formula & space group & case & theory & remark & result \\
\hline
Zr3N4 & Pnma & Pr on Zr's site, site 4c at 0.23 0.25 0.85, in equilibrium with the phases into which the crystal would decompose & r²SCAN with HSE06 band edges & - & formation energy with Fermi level in mid gap 2.00 eV \\
SrTiN2 & P4/nmm & La on Sr's site & r²SCAN with HSE06 band edges & further charges may be stable; Its formation energy is below zero at every Fermi level, so either the crystal takes up this defect in bulk, or a competing phase that would limit it isn't listed & transition level above valence band (+1/0) 1.95 eV; transition level below conduction band (+1/0) 0.01 eV \\